Simulation summary

Task: estimate the MACE-MPA-0 (machine-learned potential) result for In<sub>2</sub>Al<sub>2</sub>Sb<sub>3</sub>As (R3m, no. 160).
Answer: shear modulus (Hill average) 20.91 GPa, Young's modulus (Hill average) 54.55 GPa, elastic constant C11 79.25 GPa, elastic constant C12 31.96 GPa, elastic constant C13 27.30 GPa and elastic constant C33 86.15 GPa

Q: What does SevenNet-l3i5 (machine-learned potential) give for Rb<sub>2</sub>AcYSe<sub>4</sub> (P2/m, no. 10)?
A: The shear modulus (Hill average) is 16.36 GPa, the Young's modulus (Hill average) is 41.31 GPa, the Poisson's ratio (Hill average) is 0.262, the longitudinal speed of sound in a polycrystal is 3.232 km/s, the transverse speed of sound in a polycrystal is 1.835 km/s and the elastic Debye temperature is 186.9 K.

Q: What does PET-OMat-S (machine-learned potential) give for Cu<sub>2</sub>Si (Immm, no. 71)?
A: The shear modulus (Hill average) is 33.65 GPa, the Young's modulus (Hill average) is 92.97 GPa, the Poisson's ratio (Hill average) is 0.381, the longitudinal speed of sound in a polycrystal is 5.005 km/s, the transverse speed of sound in a polycrystal is 2.192 km/s and the elastic Debye temperature is 319.6 K.

Q: What does PET-OMat-S (machine-learned potential) give for FeCo3Pt2 (P2/m)?
A: The shear modulus (Hill average) is 86.75 GPa, the Young's modulus (Hill average) is 212.1 GPa, the Poisson's ratio (Hill average) is 0.222, the longitudinal speed of sound in a polycrystal is 4.243 km/s, the transverse speed of sound in a polycrystal is 2.536 km/s and the elastic Debye temperature is 357.4 K.